First-principles data

According to PBEsol, Si: the Si(001) surface with 1 B, 1 Cl and 2 Si added, structure 66f61f has an energy relative to the starting structure of 1.06 eV.
According to DFT-r2SCAN, HfO2: the (−111) surface of monoclinic HfO2 with 2 Cl, 2 F and 2 H added, structure 93cb77 has an energy relative to the starting structure of -0.47 eV.